DFT results

With HSE06+D3, we obtain for Y3MgNi2Bi4 in R3m a mean atomic volume of 23.9 Å^3/atom.

With DFT (r2SCAN), we obtain for Zr3Te4 in P63/m a calculated bandgap of 0.00 eV.

With DFT (r2SCAN), we obtain for beta′-Gd2Mo3O12 a shear elastic modulus of 29 GPa and a Young's modulus E of 71 GPa.

Calculations on Ba2SeF2 in I4/mmm with r²SCAN+rVV10 yield a net magnetization of 0.00 μB/atom.

With DFT (PBEsol), we obtain for HgSn12Se24 in R-3 a formation energy of -0.32 eV atom⁻¹.

Calculations on a vacancy on the O sublattice in La3Sc5O12 in Pm with the study of a defect (r²SCAN, against HSE06's band edges) yield an E_f(V_O) at E_F = E_VBM + E_g/2 in the O-poor limit of -1.28 eV.

With DFT (r2SCAN), we obtain for the (110) surface of ZnTaSbO6 in P42nm an E_surf of 1.08 J/m².

With r²SCAN+rVV10, we obtain for SrCdPF(101) surface in P4/nmm an E_surf of 0.87 J/m².

With DFT (r2SCAN), we obtain for CsAl2Hf2F15 in C2 a B_0 of 26 GPa.

Calculations on K2MgZnAs2 in P-4m2 with HSE06+D3 yield a formation energy of -0.71 eV atom⁻¹.

With DFT (r2SCAN), we obtain for Mg2Cr8Ir4Pd9Ag(001) surface in P4/mmm (remark: on the Mg2PdAg side of (001), C next to Pd, O to Ag and Mg) a r2SCAN activation energy for dissociation of adsorbed CO2 of 0.85 eV, a transition-state (TS) energy for CO2 splitting at the r2SCAN level of 0.00 eV and a r2SCAN energy of CO2 fragments coadsorbed on neighboring sites of -0.54 eV.

With TASK, we obtain for ZnSiN2 in I-42d a calculated bandgap of 4.42 eV.